Calculated properties

Crystal	Method	Remark	Activation energy relative to the separately adsorbed reactants [eV]
MoF5* + Al* -> MoF4* + AlF* on Mo (110)	r2SCAN+rVV10//rev-vdW-DF2	the same calculation in rev-vdW-DF2 missed its lab check; only an estimate, as no saddle converged	0.53